DFT results

pristine (-111) facet of m-ZrO2, surface Zr atom (bonded to 6 O, and to Cl of the adsorbate; 1.4 Å below the adsorbate-free surface's top heavy atom) beside intact adsorbed SiH2Cl2, surface coverage 0.75 nm⁻²; r2SCAN ΔSCF on r2SCAN+rVV10 geometries (remark: its lab check passed, but had no case like this; its calibration, in a metal, may not carry over; at best metastable, as a reacted form is lower; less sure for a transition metal in a compound); Zr 3d5/2 binding energy (referenced to the vacuum level of the adsorbate-free surface, calibrated to one measured line): 186.83 eV